According to r2SCAN, Nb₄NiAs (P4/mcc) has a plasma frequency of 2.49 eV, a √⟨v_F²⟩ of 2.29 ×10⁵ m/s, a product of resistivity and mean free path of 19.7 ×10⁻¹⁶ Ω m², a min. plasma freq. of 1.94 eV, a ħω_p (max) of 3.31 eV and a ρλ along the most favorable axis of 11.8 ×10⁻¹⁶ Ω m².
At the r2SCAN level, BaPd₂As₂ (I4/mmm) shows a plasma frequency of 4.09 eV, a √⟨v_F²⟩ of 6.03 ×10⁵ m/s, a product of resistivity and mean free path of 19.1 ×10⁻¹⁶ Ω m², a min. plasma freq. of 2.37 eV, a ħω_p (max) of 4.72 eV and a ρλ along the most favorable axis of 14.7 ×10⁻¹⁶ Ω m².
At the r2SCAN level, BaPdIn3 (I4mm) shows a plasma frequency of 4.96 eV, a √⟨v_F²⟩ of 7.24 ×10⁵ m/s, a product of resistivity and mean free path of 15.1 ×10⁻¹⁶ Ω m², a min. plasma freq. of 4.35 eV, a ħω_p (max) of 5.24 eV and a ρλ along the most favorable axis of 13.3 ×10⁻¹⁶ Ω m².
At the r²SCAN+rVV10 level, ordered La₃PTe₀.₅S₁.₅ (C2/m) shows a plasma frequency of 3.41 eV, a √⟨v_F²⟩ of 5.40 ×10⁵ m/s, a product of resistivity and mean free path of 23.9 ×10⁻¹⁶ Ω m², a min. plasma freq. of 2.94 eV, a ħω_p (max) of 3.67 eV and a ρλ along the most favorable axis of 21.1 ×10⁻¹⁶ Ω m².
According to r2SCAN, Y₂HfN₃ (Immm) has a plasma frequency of 5.17 eV, a √⟨v_F²⟩ of 8.89 ×10⁵ m/s, a product of resistivity and mean free path of 16.6 ×10⁻¹⁶ Ω m², a min. plasma freq. of 4.89 eV, a ħω_p (max) of 5.48 eV and a ρλ along the most favorable axis of 15.1 ×10⁻¹⁶ Ω m².
At the r2SCAN level, Er₅Ge₃C (P6₃/mcm) shows a plasma frequency of 2.01 eV, a √⟨v_F²⟩ of 2.20 ×10⁵ m/s, a product of resistivity and mean free path of 29.5 ×10⁻¹⁶ Ω m², a min. plasma freq. of 1.22 eV, a ħω_p (max) of 3.01 eV and a ρλ along the most favorable axis of 14.2 ×10⁻¹⁶ Ω m².
According to r2SCAN, ScVAu₄ (P4/mmm) has a plasma frequency of 3.27 eV, a √⟨v_F²⟩ of 5.65 ×10⁵ m/s, a product of resistivity and mean free path of 29.9 ×10⁻¹⁶ Ω m², a min. plasma freq. of 2.04 eV, a ħω_p (max) of 3.74 eV and a ρλ along the most favorable axis of 23.9 ×10⁻¹⁶ Ω m².
According to r2SCAN, VFe₄Ni₃ (Immm) has a plasma frequency of 4.11 eV, a √⟨v_F²⟩ of 4.01 ×10⁵ m/s, a product of resistivity and mean free path of 13.3 ×10⁻¹⁶ Ω m², a min. plasma freq. of 3.00 eV, a ħω_p (max) of 4.59 eV and a ρλ along the most favorable axis of 10.2 ×10⁻¹⁶ Ω m².